First-principles data

DFT-r2SCAN predicts that the complex formed by an O vacancy and N on the O site in argutite (germanium dioxide) (charge +4, C1 but nearly Cs symmetry, local vibrational mode: the highest of 2, mainly a stretch of O-N) (remark: its lab check passed, but had no case like this) has a harmonic ¹⁴N → ¹⁵N isotope shift for the defect N atom of -21.5 cm⁻¹ and a harmonic wavenumber shift Δν for ¹⁸O-for-¹⁶O substitution at one oxygen atom 1.31 Å from the defect's nitrogen of -33.6 cm⁻¹. DFT-r2SCAN predicts that the complex formed by an interstitial H atom and an interstitial H atom in indium phosphide (charge 0, D2d symmetry, local vibrational mode: the 3rd highest of 3, mainly a rattling of the whole H2 molecule) has a change in harmonic vibrational wavenumber upon substituting deuterium for both hydrogen atoms in the defect of -151.7 cm⁻¹ and a harmonic frequency ratio r = ω(H,H)/ω(D,D) for the doubly deuterated defect of 1.380. DFT-r2SCAN gives the complex formed by Sn on the Ga site and B on the Ga site in gallium nitride (charge +1, C1 symmetry, local vibrational mode: the 6th highest of 7, in a phonon gap) (remark: its lab check passed, but had no case like this) a change in harmonic wavenumber when the defect's boron-11 atom is replaced by boron-10 of 4.3 cm⁻¹. DFT-r2SCAN gives the complex formed by an interstitial O atom and Sb on the Si site in zinc-blende Si0.5Ge0.5 (an ordered alloy, charge -1, Cs symmetry, local vibrational mode: the 4th highest of 8, mostly of atoms other than the defect's O) an isotopic shift in harmonic frequency when the defect's ¹⁶O is replaced by ¹⁸O of -0.6 cm⁻¹. DFT-r2SCAN gives the complex formed by substitutional In and substitutional C in germanium (at the measured lattice, charge -1, C3v symmetry, local vibrational mode: the highest of 2, 2-fold degenerate) a ¹²C→¹³C isotope shift of the harmonic frequency for the defect's C atom of -20.0 cm⁻¹. DFT-r2SCAN predicts that O on As's site next to O on As's site in zinc-blende AlAs (F-43m) (charge +2, C2v symmetry, local vibrational mode: the 4th highest of 10 found about its light atoms, shared by the defect's O and O) (remark: further local modes may be missing) has a ¹⁶O → ¹⁸O isotope shift of the harmonic frequency (both defect O atoms substituted) of -16.6 cm⁻¹. DFT-r2SCAN gives the complex formed by Si on the Ga site and Li on the Ga site in monoclinic gallium oxide (charge -1, at a 4-fold site of Ga and a 6-fold site of Ga, C1 symmetry, local vibrational mode: the highest of 4, mainly a stretch of O-Si) (remark: its lab check passed, but had no case like this) a Δω_harm (²⁸Si→³⁰Si at defect Si) of -12.2 cm⁻¹ and a harmonic wavenumber shift Δν for ¹⁸O-for-¹⁶O substitution at one oxygen atom 1.61 Å from the defect's silicon of -29.8 cm⁻¹. DFT-r2SCAN gives the complex formed by Sn on the Ga site and N on the As site in gallium arsenide (charge 0, C3v symmetry, local vibrational mode: the 2nd highest of 2) (remark: less sure, as it changed much with one k-point; may lie within the host's longitudinal optical band) a harmonic ¹⁴N → ¹⁵N isotope shift for the defect N atom of -6.0 cm⁻¹. DFT-r2SCAN gives Al on Zr's site next to N on O's site in monoclinic ZrO2 (P21/c) (charge +3, at a 3-fold site of O, C1 symmetry, local vibrational mode: the highest of 2, mainly a stretch of O-N) (remark: its lab check passed, but had no case like this) a harmonic ¹⁴N → ¹⁵N isotope shift for the defect N atom of -23.5 cm⁻¹ and a harmonic wavenumber shift Δν for ¹⁸O-for-¹⁶O substitution at one oxygen atom 1.30 Å from the defect's nitrogen of -25.5 cm⁻¹. DFT-r2SCAN predicts that the complex formed by an interstitial H atom and Hf on the La site in A-type lanthanum oxide (charge +2, C1 symmetry, local vibrational mode: the 2nd highest of 3 found about its light atoms, a bend or wag of H across its bond to O) has a change in harmonic wavenumber upon deuteration at the defect's H site of -305.1 cm⁻¹ and a harmonic frequency ratio r = ω(H)/ω(D) for deuterium substitution of the defect's hydrogen of 1.391. DFT-r2SCAN gives the complex formed by N on the O site and In on the Sn site in α-tin monoxide (charge -1, Cs symmetry, local vibrational mode: the highest of 2) (remark: its lab check passed, but had no case like this) a harmonic ¹⁴N → ¹⁵N isotope shift for the defect N atom of -14.7 cm⁻¹. DFT-r2SCAN gives the complex formed by Mg on the Hf site and C on the O site in o-hafnium oxide (Pca2_1, no. 29) (charge +4, at a 4-fold site of O, C1 symmetry, local vibrational mode: the highest of 4, mainly a stretch of O-C) (remark: its lab check passed, but had no case like this) a ¹²C→¹³C isotope shift of the harmonic frequency for the defect's C atom of -41.4 cm⁻¹ and a harmonic wavenumber shift Δν for ¹⁸O-for-¹⁶O substitution at one oxygen atom 1.27 Å from the defect's carbon of -18.2 cm⁻¹. DFT-r2SCAN predicts that La on Ca's site next to interstitial H in CaF2 (Fm-3m) (charge 0, C4v symmetry, local vibrational mode: the highest of 2, mainly a stretch of La-H) has a change in harmonic wavenumber upon deuteration at the defect's H site of -311.9 cm⁻¹ and a harmonic frequency ratio r = ω(H)/ω(D) for deuterium substitution of the defect's hydrogen of 1.395. DFT-r2SCAN gives the complex formed by an interstitial H atom and N on the O site in bixbyite yttrium oxide (charge 0, C1 symmetry, local vibrational mode: the 2nd highest of 3, a bend or wag of H across its bond to N) a harmonic ¹⁴N → ¹⁵N isotope shift for the defect N atom of -0.7 cm⁻¹. DFT-r2SCAN predicts that the complex formed by Te on the Sb site and Si on the Sb site in gallium antimonide (charge 0, Cs symmetry, local vibrational mode: the highest of 3) has a Δω_harm (²⁸Si→³⁰Si at defect Si) of -9.7 cm⁻¹. DFT-r2SCAN predicts that the complex formed by an interstitial H atom and Mg on the Ga site in gallium phosphide (charge 0, Cs symmetry, local vibrational mode: the highest of 6, mainly a stretch of P-H) (remark: the cell may be too small; rough, as the stretch pulls hard on its neighbours) has a change in harmonic wavenumber upon deuteration at the defect's H site of -717.2 cm⁻¹ and a harmonic frequency ratio r = ω(H)/ω(D) for deuterium substitution of the defect's hydrogen of 1.396.